Relaxed structures from a DFT study of these cases:
- methoxo(methyl)bis(methylcyclopentadienyl)hafnium adsorbed on Si(100)-(2×1), with one NH2 and one H on each dimer, and every NH2 on the same side of the row
- the reaction N-H* + Hf(MeCp)2Me(OMe) → N-Hf(MeCp)2(OMe)* + CH4 (Hf(MeCp)2Me(OMe) = methoxo(methyl)bis(methylcyclopentadienyl)hafnium) on Si(100)-(2×1), with one NH2 and one H on each dimer, and every NH2 on the same side of the row
- the reaction N-H* + Hf(MeCp)2Me(OMe) → N-Hf(MeCp)2Me* + MeOH (Hf(MeCp)2Me(OMe) = methoxo(methyl)bis(methylcyclopentadienyl)hafnium) on Si(100)-(2×1), with one NH2 and one H on each dimer, and every NH2 on the same side of the row
- the reaction Si-H* + Hf(MeCp)2Me(OMe) → Si-Hf(MeCp)2(OMe)* + CH4 (Hf(MeCp)2Me(OMe) = methoxo(methyl)bis(methylcyclopentadienyl)hafnium) on Si(100)-(2×1), with one NH2 and one H on each dimer, and every NH2 on the same side of the row

They can include metastable forms and reference structures, such as a clean host or a free molecule. Learned potentials proposed many of the starting structures, and made any amorphous part.

A slab (H28N4Si56), relaxed in r2SCAN+rVV10 with the first 32 atoms held:
88
Lattice="10.8715 0 0 0 10.8715 0 0 0 35" pbc="T T F"
H 0.806 0.806 6.005
H 6.239 0.804 6
H 1.912 1.912 6.005
H 7.35 1.914 6
H 3.524 3.524 6.005
H 8.957 3.522 6
H 4.63 4.63 6.005
H 10.068 4.632 6
H 0.804 6.239 6
H 6.242 6.242 6.005
H 7.348 7.348 6.005
H 1.914 7.35 6
H 3.522 8.957 6
H 8.959 8.959 6.005
H 4.632 10.068 6
H 10.066 10.066 6.005
Si 0 0 6.928
Si 5.436 0 6.928
Si 2.718 2.718 6.928
Si 8.154 2.718 6.928
Si 0 5.436 6.928
Si 5.436 5.436 6.928
Si 2.718 8.154 6.928
Si 8.154 8.154 6.928
Si 4.077 1.359 8.287
Si 9.513 1.359 8.287
Si 1.359 4.077 8.287
Si 6.795 4.077 8.287
Si 4.077 6.795 8.287
Si 9.513 6.795 8.287
Si 1.359 9.513 8.287
Si 6.795 9.513 8.287
Si 8.13 0.023 9.644
Si 5.458 2.696 9.643
Si 10.848 2.741 9.644
Si 8.176 5.413 9.643
Si 2.695 5.459 9.644
Si 0.022 8.131 9.643
Si 5.413 8.177 9.644
Si 2.74 10.849 9.643
Si 1.359 1.36 10.919
Si 4.077 4.077 10.919
Si 6.795 6.795 10.919
Si 9.513 9.513 10.919
Si 6.794 1.359 11.082
Si 9.512 4.077 11.082
Si 1.358 6.795 11.082
Si 4.076 9.513 11.082
Si 2.721 2.715 12.237
Si 5.439 5.433 12.237
Si 8.157 8.151 12.237
Si 0.004 10.869 12.237
Si 8.159 2.712 12.48
Si 0.005 5.43 12.48
Si 2.723 8.148 12.48
Si 5.441 10.866 12.48
Si 9.605 1.295 13.727
Si 4.007 1.428 13.724
Si 1.451 4.013 13.728
Si 6.725 4.146 13.724
Si 4.169 6.731 13.728
Si 9.443 6.863 13.724
Si 6.887 9.449 13.728
Si 1.29 9.581 13.724
Si 2.209 0.507 14.937
Si 4.927 3.225 14.937
Si 7.645 5.943 14.938
Si 10.362 8.661 14.937
Si 0.522 2.237 14.97
Si 3.241 4.955 14.969
Si 5.958 7.674 14.97
Si 8.676 10.392 14.969
H 2.588 0.129 16.337
H 5.306 2.846 16.337
H 8.024 5.564 16.337
H 10.742 8.282 16.337
N 8.368 0.015 16.612
N 0.215 2.731 16.614
N 2.934 5.449 16.614
N 5.65 8.169 16.613
H 7.867 0.886 16.729
H 10.583 3.6 16.732
H 2.422 6.314 16.731
H 5.146 9.038 16.728
H 10.677 2.028 17.218
H 2.532 4.744 17.219
H 5.237 7.467 17.216
H 7.955 10.186 17.217

A slab (C14H48HfN4OSi56), relaxed in r2SCAN+rVV10 with the first 32 atoms held:
124
Lattice="10.8715 0 0 0 10.8715 0 0 0 35" pbc="T T F"
H 0.806 0.806 6.006
H 6.239 0.804 6
H 1.912 1.912 6.006
H 7.35 1.914 6
H 3.524 3.524 6.006
H 8.957 3.522 6
H 4.63 4.63 6.006
H 10.068 4.632 6
H 0.804 6.239 6
H 6.242 6.242 6.006
H 7.348 7.348 6.006
H 1.914 7.35 6
H 3.522 8.957 6
H 8.959 8.959 6.006
H 4.632 10.068 6
H 10.066 10.066 6.006
Si 0 0 6.928
Si 5.436 0 6.928
Si 2.718 2.718 6.928
Si 8.154 2.718 6.928
Si 0 5.436 6.928
Si 5.436 5.436 6.928
Si 2.718 8.154 6.928
Si 8.154 8.154 6.928
Si 4.077 1.359 8.287
Si 9.513 1.359 8.287
Si 1.359 4.077 8.287
Si 6.795 4.077 8.287
Si 4.077 6.795 8.287
Si 9.513 6.795 8.287
Si 1.359 9.513 8.287
Si 6.795 9.513 8.287
Si 8.131 0.025 9.645
Si 5.459 2.7 9.644
Si 10.848 2.74 9.643
Si 8.17 5.415 9.644
Si 2.696 5.461 9.646
Si 0.027 8.132 9.642
Si 5.412 8.176 9.646
Si 2.742 10.843 9.64
Si 1.357 1.349 10.911
Si 4.082 4.085 10.924
Si 6.786 6.792 10.928
Si 9.52 9.515 10.915
Si 6.793 1.363 11.081
Si 9.509 4.079 11.077
Si 1.364 6.802 11.086
Si 4.072 9.507 11.085
Si 2.73 2.695 12.214
Si 8.17 8.146 12.224
Si 0.005 10.867 12.244
Si 5.428 5.443 12.266
Si 8.157 2.718 12.48
Si 0.001 5.436 12.469
Si 2.725 8.149 12.503
Si 5.439 10.864 12.473
Si 9.597 1.296 13.727
Si 4.012 1.427 13.721
Si 1.445 3.993 13.673
Si 6.726 4.146 13.734
Si 9.447 6.867 13.724
Si 6.898 9.447 13.696
Si 1.287 9.586 13.743
Si 4.154 6.731 13.779
Si 2.207 0.523 14.943
Si 4.918 3.231 14.93
Si 7.648 5.95 14.939
Si 10.356 8.661 14.95
Si 0.516 2.249 14.953
Si 3.171 4.933 14.96
Si 5.965 7.705 14.974
Si 8.667 10.39 14.965
H 2.584 0.166 16.349
H 5.296 2.826 16.324
H 8.061 5.556 16.323
H 10.715 8.284 16.354
N 2.492 5.33 16.493
N 8.342 0.017 16.606
N 0.196 2.802 16.589
H 10.458 3.611 16.64
N 5.689 8.341 16.572
H 5.401 9.312 16.592
H 7.834 0.886 16.716
H 1.91 4.621 16.923
H 2.604 8.284 16.948
H 10.693 2.091 17.208
H 2.989 5.887 17.182
H 5.11 7.819 17.226
H 7.929 10.188 17.209
H 5.64 5.556 17.382
C 2.744 8.329 18.034
H 7.414 7.546 18.275
H 3.194 9.296 18.286
C 5.743 5.279 18.421
O 3.576 7.279 18.459
H 1.755 8.282 18.503
H 4.206 3.677 18.633
H 0.845 6.331 18.718
H 8.616 6.326 18.676
C 7.724 6.84 19.047
C 4.974 4.289 19.085
H 0.938 4.633 19.189
C 6.651 5.846 19.341
C 0.792 5.647 19.566
H 8.006 7.394 19.943
H 5.98 8.596 19.941
H 10.649 5.704 19.97
Hf 4.235 6.416 20.105
C 5.433 4.22 20.423
C 6.436 5.196 20.588
C 1.787 5.97 20.633
H 1.684 8.188 20.83
C 5.323 8.27 20.754
H 4.6 9.075 20.928
H 5.059 3.559 21.189
H 2.555 3.96 21.165
C 2.095 7.247 21.167
C 2.566 5.026 21.341
H 6.971 5.414 21.502
H 5.938 8.189 21.657
C 3.034 7.085 22.212
C 3.334 5.711 22.319
H 3.464 7.875 22.806
H 4.024 5.262 23.018

A slab (C14H48HfN4OSi56), relaxed in r2SCAN+rVV10 with the first 32 atoms held:
124
Lattice="10.8715 0 0 0 10.8715 0 0 0 35" pbc="T T F"
H 0.806 0.806 6.006
H 6.239 0.804 6
H 1.912 1.912 6.006
H 7.35 1.914 6
H 3.524 3.524 6.006
H 8.957 3.522 6
H 4.63 4.63 6.006
H 10.068 4.632 6
H 0.804 6.239 6
H 6.242 6.242 6.006
H 7.348 7.348 6.006
H 1.914 7.35 6
H 3.522 8.957 6
H 8.959 8.959 6.006
H 4.632 10.068 6
H 10.066 10.066 6.006
Si 0 0 6.928
Si 5.436 0 6.928
Si 2.718 2.718 6.928
Si 8.154 2.718 6.928
Si 0 5.436 6.928
Si 5.436 5.436 6.928
Si 2.718 8.154 6.928
Si 8.154 8.154 6.928
Si 4.077 1.359 8.287
Si 9.513 1.359 8.287
Si 1.359 4.077 8.287
Si 6.795 4.077 8.287
Si 4.077 6.795 8.287
Si 9.513 6.795 8.287
Si 1.359 9.513 8.287
Si 6.795 9.513 8.287
Si 8.13 0.024 9.642
Si 5.455 2.697 9.643
Si 10.848 2.743 9.647
Si 8.177 5.416 9.644
Si 2.695 5.458 9.644
Si 0.023 8.127 9.64
Si 5.414 8.178 9.646
Si 2.742 10.851 9.643
Si 1.364 1.363 10.92
Si 4.074 4.076 10.924
Si 6.799 6.797 10.923
Si 9.508 9.504 10.91
Si 6.792 1.361 11.078
Si 9.512 4.083 11.085
Si 1.356 6.792 11.081
Si 4.077 9.516 11.084
Si 5.446 5.428 12.236
Si 8.158 8.153 12.247
Si 0.01 10.851 12.214
Si 2.719 2.72 12.251
Si 5.443 0.001 12.484
Si 8.151 2.719 12.475
Si 0.004 5.434 12.492
Si 2.722 8.144 12.474
Si 9.599 1.276 13.679
Si 4.011 1.432 13.733
Si 1.442 4.013 13.746
Si 6.724 4.147 13.737
Si 4.172 6.729 13.713
Si 9.443 6.868 13.74
Si 6.883 9.453 13.736
Si 1.292 9.58 13.715
Si 2.202 0.511 14.92
Si 0.469 2.228 14.938
Si 7.64 5.948 14.948
Si 10.367 8.672 14.943
Si 4.918 3.236 14.953
Si 3.227 4.979 14.977
Si 5.95 7.673 14.97
Si 8.679 10.402 14.964
H 2.584 0.102 16.309
H 5.315 2.848 16.347
H 10.75 8.311 16.347
H 8.005 5.585 16.353
N 10.694 2.684 16.471
N 8.383 0.082 16.603
N 2.894 5.582 16.575
H 2.539 6.529 16.603
N 5.631 8.163 16.615
H 7.816 0.92 16.667
H 5.115 9.027 16.732
H 10.18 1.968 16.971
H 0.327 3.288 17.112
H 2.361 5.018 17.233
H 5.224 7.455 17.215
H 7.981 10.256 17.221
H 10.596 5.759 17.443
H 2.657 2.634 17.468
H 8.99 3.76 17.831
H 1.384 0.53 18.514
C 2.714 2.317 18.5
C 0.152 5.76 18.452
H 0.838 6.612 18.531
H 7.551 3.142 18.631
H 5.06 4.001 18.56
O 0.852 4.564 18.693
C 8.453 3.742 18.781
H 8.133 4.759 19.009
C 2.025 1.211 19.054
H 3.781 5.048 19.135
H 9.639 1.077 19.221
H 10.212 5.917 19.171
C 4.346 4.145 19.374
C 3.463 2.948 19.517
C 9.256 3.166 19.902
C 9.746 1.835 19.986
Hf 0.974 3.197 20.118
H 4.902 4.324 20.294
C 2.373 1.136 20.427
C 3.239 2.213 20.711
H 2.042 0.387 21.128
C 9.577 3.803 21.118
C 10.282 1.64 21.288
H 2.654 5.113 21.342
H 9.365 4.835 21.359
H 10.685 0.718 21.673
H 3.673 2.446 21.672
C 1.727 4.636 21.676
H 0.984 5.429 21.823
C 10.199 2.862 21.98
H 1.926 4.204 22.661
H 10.542 3.054 22.984

A slab (C14H48HfN4OSi56), relaxed in r2SCAN+rVV10 with the first 32 atoms held:
124
Lattice="10.8715 0 0 0 10.8715 0 0 0 35" pbc="T T F"
H 0.806 0.806 6.006
H 6.239 0.804 6
H 1.912 1.912 6.006
H 7.35 1.914 6
H 3.524 3.524 6.006
H 8.957 3.522 6
H 4.63 4.63 6.006
H 10.068 4.632 6
H 0.804 6.239 6
H 6.242 6.242 6.006
H 7.348 7.348 6.006
H 1.914 7.35 6
H 3.522 8.957 6
H 8.959 8.959 6.006
H 4.632 10.068 6
H 10.066 10.066 6.006
Si 0 0 6.928
Si 5.436 0 6.928
Si 2.718 2.718 6.928
Si 8.154 2.718 6.928
Si 0 5.436 6.928
Si 5.436 5.436 6.928
Si 2.718 8.154 6.928
Si 8.154 8.154 6.928
Si 4.077 1.359 8.287
Si 9.513 1.359 8.287
Si 1.359 4.077 8.287
Si 6.795 4.077 8.287
Si 4.077 6.795 8.287
Si 9.513 6.795 8.287
Si 1.359 9.513 8.287
Si 6.795 9.513 8.287
Si 8.132 0.024 9.644
Si 5.46 2.699 9.646
Si 10.847 2.742 9.643
Si 8.175 5.409 9.644
Si 2.695 5.46 9.643
Si 0.026 8.132 9.645
Si 5.414 8.175 9.642
Si 2.737 10.849 9.644
Si 1.354 1.361 10.92
Si 4.078 4.083 10.921
Si 6.788 6.787 10.918
Si 9.518 9.517 10.92
Si 6.802 1.365 11.082
Si 9.509 4.073 11.084
Si 1.361 6.793 11.084
Si 4.076 9.51 11.077
Si 10.867 0.009 12.248
Si 2.723 2.715 12.228
Si 8.166 8.135 12.219
Si 5.432 5.438 12.254
Si 8.162 2.713 12.498
Si 0.006 5.422 12.477
Si 2.729 8.145 12.482
Si 5.444 10.866 12.464
Si 4.023 1.436 13.707
Si 1.449 4.003 13.72
Si 6.721 4.148 13.735
Si 9.448 6.857 13.719
Si 6.888 9.435 13.686
Si 1.294 9.583 13.709
Si 9.601 1.295 13.768
Si 4.161 6.733 13.759
Si 2.235 0.502 14.912
Si 4.917 3.23 14.941
Si 7.652 5.945 14.945
Si 10.366 8.665 14.91
Si 0.548 2.227 14.992
Si 3.209 4.953 14.983
Si 5.973 7.682 14.967
Si 8.64 10.37 14.962
H 2.648 0.125 16.299
H 5.29 2.836 16.338
H 8.028 5.57 16.346
H 10.783 8.281 16.292
N 2.806 5.372 16.612
N 5.712 8.235 16.609
N 8.159 10.764 16.587
N 0.325 2.703 16.656
H 5.015 8.965 16.71
H 8.035 0.865 16.831
H 10.552 3.46 16.849
H 2.589 6.319 16.894
H 7.409 10.201 16.97
H 2.244 4.709 17.129
H 0.19 1.964 17.336
H 5.514 7.516 17.295
H 0.131 6.074 17.44
H 0.754 10.209 17.489
H 9.075 7.888 17.853
C 10.524 6.28 18.389
H 3.462 9.841 18.371
C 9.519 7.254 18.606
C 0.656 10.266 18.565
H 4.057 6.308 18.73
H 3.403 0.677 18.813
H 9.331 10.15 18.839
O 2.408 7.489 19.07
C 3.176 10.536 19.162
H 1.903 4.785 19.348
C 10.308 10.233 19.288
C 3.692 7.066 19.433
H 4.399 7.906 19.442
H 0.595 3.612 19.496
C 1.727 10.4 19.492
C 10.83 5.66 19.624
Hf 0.696 8.094 19.796
C 0.96 4.578 19.859
C 9.192 7.237 19.981
H 3.797 10.334 20.035
H 3.687 6.625 20.437
H 8.469 7.873 20.47
C 10.005 6.266 20.606
C 10.619 10.291 20.659
C 1.158 10.395 20.782
H 1.175 4.468 20.922
H 9.915 10.256 21.477
H 10.01 6.021 21.658
H 1.707 10.459 21.709
C 1.408 7.657 21.886
H 1.596 6.586 22.014
H 2.361 8.174 22.052
H 0.734 7.965 22.692

A slab (C14H48HfN4OSi56), relaxed in r2SCAN+rVV10 with the first 32 atoms held:
124
Lattice="10.8715 0 0 0 10.8715 0 0 0 35" pbc="T T F"
H 0.806 0.806 6.006
H 6.239 0.804 6
H 1.912 1.912 6.006
H 7.35 1.914 6
H 3.524 3.524 6.006
H 8.957 3.522 6
H 4.63 4.63 6.006
H 10.068 4.632 6
H 0.804 6.239 6
H 6.242 6.242 6.006
H 7.348 7.348 6.006
H 1.914 7.35 6
H 3.522 8.957 6
H 8.959 8.959 6.006
H 4.632 10.068 6
H 10.066 10.066 6.006
Si 0 0 6.928
Si 5.436 0 6.928
Si 2.718 2.718 6.928
Si 8.154 2.718 6.928
Si 0 5.436 6.928
Si 5.436 5.436 6.928
Si 2.718 8.154 6.928
Si 8.154 8.154 6.928
Si 4.077 1.359 8.287
Si 9.513 1.359 8.287
Si 1.359 4.077 8.287
Si 6.795 4.077 8.287
Si 4.077 6.795 8.287
Si 9.513 6.795 8.287
Si 1.359 9.513 8.287
Si 6.795 9.513 8.287
Si 8.13 0.024 9.642
Si 5.461 2.697 9.644
Si 10.851 2.739 9.646
Si 8.178 5.408 9.642
Si 2.696 5.458 9.643
Si 0.025 8.134 9.643
Si 5.41 8.179 9.642
Si 2.735 10.851 9.646
Si 1.356 1.358 10.932
Si 4.079 4.078 10.921
Si 6.792 6.791 10.908
Si 9.518 9.521 10.917
Si 6.799 1.362 11.08
Si 9.513 4.071 11.083
Si 1.361 6.794 11.079
Si 4.069 9.513 11.081
Si 2.73 2.712 12.241
Si 5.44 5.437 12.238
Si 8.166 8.14 12.211
Si 10.858 0.009 12.259
Si 5.438 -0.001 12.469
Si 8.168 2.702 12.489
Si 0.012 5.426 12.473
Si 2.717 8.149 12.486
Si 4.017 1.425 13.735
Si 1.452 4.009 13.722
Si 6.731 4.144 13.711
Si 4.16 6.726 13.735
Si 9.441 6.853 13.706
Si 6.875 9.427 13.678
Si 1.276 9.577 13.728
Si 9.588 1.289 13.781
Si 2.21 0.497 14.93
Si 4.937 3.234 14.933
Si 7.642 5.945 14.917
Si 5.943 7.68 14.948
Si 10.342 8.65 14.931
Si 0.542 2.237 14.985
Si 3.229 4.954 14.979
Si 8.616 10.343 14.968
H 2.551 0.106 16.33
H 5.364 2.87 16.323
H 8.029 5.571 16.317
H 10.699 8.237 16.326
N 5.493 8.275 16.513
N 0.358 2.754 16.642
N 2.9 5.462 16.612
N 8.023 10.579 16.596
H 7.282 0.394 16.687
H 2.566 6.407 16.744
H 10.54 3.469 16.833
H 6.204 8.826 16.983
H 2.348 4.827 17.177
H 5.047 7.636 17.158
H 8.728 10.753 17.305
H 0.32 2.039 17.358
H 3.03 2.463 17.419
H 0.177 10.597 17.597
H 1.381 8.501 17.832
H 3.726 9.783 17.795
H 4.22 1.228 17.852
C 3.512 1.959 18.264
C 10.729 10.696 18.642
H 10.119 0.731 18.73
C 2.026 8.665 18.682
C 3.255 9.355 18.667
H 4.076 2.709 18.832
H 10.077 9.842 18.858
O 2.55 1.35 19.063
H 5.292 0.034 19.844
H 0.7 3.318 19.849
H 9.919 2.701 19.967
C 1.761 8.272 20.017
C 3.766 9.398 19.99
Hf 1.671 10.786 19.999
H 5.89 9.297 20.24
H 0.887 7.738 20.36
C 5.069 9.999 20.41
C 10.815 2.941 20.541
C 2.84 8.712 20.816
H 9.608 0.325 21.203
H 10.556 3.751 21.228
C 0.445 1.747 21.286
C 10.613 0.539 21.534
H 5.069 10.253 21.472
H 2.515 2.342 21.822
C 1.722 1.609 21.872
H 2.943 8.562 21.881
C 0.576 10.539 22.264
C 1.816 0.327 22.46
H 0.325 9.542 22.593
H 2.671 10.807 22.991

A slab (C14H48HfN4OSi56), relaxed in r2SCAN+rVV10 with the first 32 atoms held:
124
Lattice="10.8715 0 0 0 10.8715 0 0 0 35" pbc="T T F"
H 0.806 0.806 6.006
H 6.239 0.804 6
H 1.912 1.912 6.006
H 7.35 1.914 6
H 3.524 3.524 6.006
H 8.957 3.522 6
H 4.63 4.63 6.006
H 10.068 4.632 6
H 0.804 6.239 6
H 6.242 6.242 6.006
H 7.348 7.348 6.006
H 1.914 7.35 6
H 3.522 8.957 6
H 8.959 8.959 6.006
H 4.632 10.068 6
H 10.066 10.066 6.006
Si 0 0 6.928
Si 5.436 0 6.928
Si 2.718 2.718 6.928
Si 8.154 2.718 6.928
Si 0 5.436 6.928
Si 5.436 5.436 6.928
Si 2.718 8.154 6.928
Si 8.154 8.154 6.928
Si 4.077 1.359 8.287
Si 9.513 1.359 8.287
Si 1.359 4.077 8.287
Si 6.795 4.077 8.287
Si 4.077 6.795 8.287
Si 9.513 6.795 8.287
Si 1.359 9.513 8.287
Si 6.795 9.513 8.287
Si 8.132 0.025 9.643
Si 5.458 2.701 9.644
Si 10.847 2.74 9.645
Si 8.17 5.415 9.645
Si 2.695 5.46 9.644
Si 0.027 8.132 9.641
Si 5.412 8.176 9.646
Si 2.741 10.844 9.641
Si 1.357 1.35 10.913
Si 4.081 4.085 10.924
Si 6.788 6.792 10.927
Si 9.52 9.517 10.914
Si 6.795 1.363 11.079
Si 9.506 4.078 11.081
Si 1.363 6.798 11.082
Si 4.072 9.509 11.086
Si 2.731 2.698 12.218
Si 8.17 8.148 12.223
Si 0.007 10.865 12.245
Si 5.427 5.443 12.263
Si 8.149 2.72 12.486
Si 0.001 5.435 12.471
Si 2.726 8.141 12.495
Si 5.443 10.868 12.471
Si 9.591 1.291 13.727
Si 4.012 1.425 13.72
Si 1.434 3.983 13.682
Si 6.718 4.151 13.741
Si 9.442 6.864 13.724
Si 6.896 9.446 13.695
Si 1.293 9.576 13.735
Si 4.149 6.725 13.775
Si 2.207 0.517 14.924
Si 4.914 3.227 14.946
Si 7.645 5.952 14.943
Si 10.357 8.661 14.943
Si 0.495 2.236 14.957
Si 3.168 4.914 14.965
Si 5.963 7.701 14.967
Si 8.664 10.388 14.967
H 2.584 0.162 16.332
H 5.29 2.825 16.339
H 8.05 5.567 16.328
H 10.719 8.278 16.348
N 0.01 2.768 16.537
H 1.539 5.499 16.539
N 8.345 0.031 16.605
N 2.502 5.182 16.557
N 5.7 8.334 16.57
H 5.402 9.301 16.593
H 7.821 0.892 16.704
H 2.589 8.244 16.883
H 10.36 2.107 17.099
H 0.728 3.221 17.09
H 3.015 5.782 17.201
H 5.126 7.804 17.221
H 7.946 10.204 17.221
H 5.635 5.536 17.388
C 2.757 8.331 17.964
H 3.256 9.288 18.155
H 7.456 7.475 18.263
C 5.713 5.269 18.432
O 3.551 7.266 18.418
H 1.781 8.357 18.46
H 4.126 3.718 18.648
H 8.613 6.225 18.705
H 0.611 6.645 18.938
C 4.911 4.308 19.1
H 1.008 4.931 19.075
C 7.735 6.776 19.053
C 6.629 5.821 19.353
C 0.745 5.824 19.643
H 5.995 8.614 19.784
H 8.023 7.342 19.941
H 10.647 5.642 20.116
Hf 4.227 6.468 20.091
C 5.354 4.244 20.443
C 6.383 5.194 20.606
C 5.358 8.333 20.63
C 1.774 6.133 20.681
H 1.761 8.354 20.828
H 4.652 9.155 20.792
H 4.955 3.604 21.214
H 2.48 4.105 21.238
C 2.142 7.407 21.18
C 2.534 5.173 21.39
H 6.915 5.408 21.523
H 5.999 8.279 21.515
C 3.1 7.23 22.207
C 3.346 5.849 22.339
H 3.575 8.016 22.772
H 4.036 5.388 23.03

A slab (C14H48HfN4OSi56), relaxed in r2SCAN+rVV10 with the first 32 atoms held:
124
Lattice="10.8715 0 0 0 10.8715 0 0 0 35" pbc="T T F"
H 0.806 0.806 6.006
H 6.239 0.804 6
H 1.912 1.912 6.006
H 7.35 1.914 6
H 3.524 3.524 6.006
H 8.957 3.522 6
H 4.63 4.63 6.006
H 10.068 4.632 6
H 0.804 6.239 6
H 6.242 6.242 6.006
H 7.348 7.348 6.006
H 1.914 7.35 6
H 3.522 8.957 6
H 8.959 8.959 6.006
H 4.632 10.068 6
H 10.066 10.066 6.006
Si 0 0 6.928
Si 5.436 0 6.928
Si 2.718 2.718 6.928
Si 8.154 2.718 6.928
Si 0 5.436 6.928
Si 5.436 5.436 6.928
Si 2.718 8.154 6.928
Si 8.154 8.154 6.928
Si 4.077 1.359 8.287
Si 9.513 1.359 8.287
Si 1.359 4.077 8.287
Si 6.795 4.077 8.287
Si 4.077 6.795 8.287
Si 9.513 6.795 8.287
Si 1.359 9.513 8.287
Si 6.795 9.513 8.287
Si 8.134 0.022 9.644
Si 5.46 2.699 9.644
Si 10.848 2.741 9.645
Si 8.173 5.41 9.643
Si 2.694 5.46 9.641
Si 0.026 8.135 9.645
Si 5.412 8.177 9.643
Si 2.736 10.849 9.645
Si 1.353 1.358 10.925
Si 4.078 4.084 10.917
Si 6.788 6.788 10.918
Si 9.521 9.52 10.925
Si 6.8 1.361 11.079
Si 9.508 4.073 11.082
Si 1.365 6.798 11.081
Si 4.073 9.51 11.08
Si 2.732 2.71 12.228
Si 8.17 8.132 12.218
Si -0.001 0.008 12.262
Si 5.421 5.445 12.251
Si 8.157 2.711 12.491
Si 0.007 5.43 12.469
Si 2.731 8.143 12.489
Si 5.441 10.869 12.466
Si 4.014 1.424 13.721
Si 1.439 3.998 13.701
Si 6.71 4.142 13.716
Si 9.455 6.857 13.721
Si 6.878 9.425 13.678
Si 1.296 9.577 13.724
Si 9.586 1.295 13.77
Si 4.152 6.726 13.773
Si 2.208 0.515 14.92
Si 4.923 3.22 14.945
Si 7.653 5.925 14.915
Si 10.358 8.67 14.919
Si 0.514 2.248 14.974
Si 3.199 4.912 14.974
Si 5.988 7.661 14.962
Si 8.607 10.376 14.954
H 2.596 0.169 16.325
H 5.294 2.858 16.35
H 7.972 5.528 16.322
H 10.769 8.273 16.3
N 7.931 10.824 16.482
N 0.139 2.842 16.565
N 2.674 5.162 16.634
N 5.801 8.159 16.633
H 2.054 5.95 16.797
H 4.962 8.686 16.855
H 7.3 10.15 16.9
H 0.851 3.455 16.953
H 8.486 0.419 17.185
H 10.706 2.184 17.27
H 3.42 5.208 17.317
H 10.551 5.608 17.288
H 5.878 7.413 17.313
H 2.477 8.999 17.365
H 9.334 6.852 17.587
H 10.74 10.122 17.604
H 3.305 7.575 18
C 10.094 6.229 18.067
C 2.864 8.536 18.279
H 8.548 8.748 18.368
O 0.181 7.009 18.708
H 3.672 9.172 18.658
C 0.007 10.191 18.674
H 1.995 0.309 18.845
H 9.593 5.558 18.775
H 1.755 4.676 19.212
C 1.141 10.733 19.331
C 8.652 9.062 19.405
C 9.988 9.686 19.649
H 7.85 9.777 19.614
Hf 1.203 8.23 19.775
H 3.85 6.432 20.023
H 8.49 8.193 20.045
H 0.391 4.556 20.321
C 1.467 4.717 20.265
C 3.05 6.727 20.685
C 0.963 10.558 20.716
H 1.954 3.882 20.776
C 1.852 6.015 20.892
C 10.595 9.89 20.913
C 3.037 7.894 21.496
H 3.818 8.639 21.548
H 1.655 10.856 21.489
C 1.073 6.771 21.807
H 10.162 9.615 21.864
H 0.091 6.498 22.166
C 1.823 7.907 22.206
H 1.503 8.662 22.905

A slab (H28N4Si56), relaxed in r2SCAN+rVV10 with the first 32 atoms held:
88
Lattice="10.8715 0 0 0 10.8715 0 0 0 35" pbc="T T F"
H 0.806 0.806 6.006
H 6.239 0.804 6
H 1.912 1.912 6.006
H 7.35 1.914 6
H 3.524 3.524 6.006
H 8.957 3.522 6
H 4.63 4.63 6.006
H 10.068 4.632 6
H 0.804 6.239 6
H 6.242 6.242 6.006
H 7.348 7.348 6.006
H 1.914 7.35 6
H 3.522 8.957 6
H 8.959 8.959 6.006
H 4.632 10.068 6
H 10.066 10.066 6.006
Si 0 0 6.928
Si 5.436 0 6.928
Si 2.718 2.718 6.928
Si 8.154 2.718 6.928
Si 0 5.436 6.928
Si 5.436 5.436 6.928
Si 2.718 8.154 6.928
Si 8.154 8.154 6.928
Si 4.077 1.359 8.287
Si 9.513 1.359 8.287
Si 1.359 4.077 8.287
Si 6.795 4.077 8.287
Si 4.077 6.795 8.287
Si 9.513 6.795 8.287
Si 1.359 9.513 8.287
Si 6.795 9.513 8.287
Si 8.131 0.023 9.644
Si 5.459 2.697 9.644
Si 10.849 2.741 9.643
Si 8.172 5.415 9.644
Si 2.696 5.46 9.645
Si 0.024 8.132 9.643
Si 5.412 8.177 9.645
Si 2.74 10.847 9.641
Si 1.358 1.355 10.915
Si 4.081 4.081 10.921
Si 6.79 6.794 10.924
Si 9.514 9.514 10.92
Si 6.794 1.358 11.082
Si 9.51 4.078 11.078
Si 1.363 6.8 11.083
Si 4.074 9.511 11.082
Si 2.73 2.704 12.226
Si 8.16 8.149 12.235
Si 0.004 10.87 12.24
Si 5.434 5.439 12.253
Si 8.16 2.713 12.478
Si 0.003 5.435 12.472
Si 2.724 8.152 12.491
Si 5.439 10.862 12.478
Si 9.6 1.294 13.73
Si 4.012 1.427 13.725
Si 1.444 3.999 13.694
Si 6.725 4.14 13.725
Si 9.452 6.87 13.726
Si 6.885 9.445 13.719
Si 1.286 9.585 13.732
Si 4.16 6.734 13.755
Si 2.21 0.512 14.94
Si 4.918 3.236 14.931
Si 7.658 5.935 14.93
Si 10.361 8.665 14.949
Si 0.522 2.242 14.961
Si 3.189 4.95 14.954
Si 5.977 7.664 14.974
Si 8.667 10.389 14.966
H 2.585 0.139 16.342
H 5.296 2.858 16.332
H 8.027 5.564 16.336
H 10.732 8.291 16.348
N 2.577 5.413 16.508
N 8.334 0.015 16.604
N 0.228 2.782 16.598
N 5.737 8.151 16.636
H 7.843 0.895 16.704
H 10.525 3.612 16.683
H 5.042 8.863 16.817
H 2.072 4.705 17.026
H 3.14 5.981 17.122
H 10.747 2.079 17.237
H 7.873 10.191 17.179
H 5.663 7.422 17.332
